At the PBE0-D3(BJ) level, gaseous [Lu(NEtMe)3]2 shows a shortest Lu-N bond in the coordination sphere of the central atom of 2.110 Å, a d_max(Lu-N), center to ligand of 2.338 Å, an IAO atomic charge at the Lu centre of 1.10 e, a central-atom Lu charge from Bader charge analysis of 2.06 e and a central atom–central atom distance of 3.376 Å.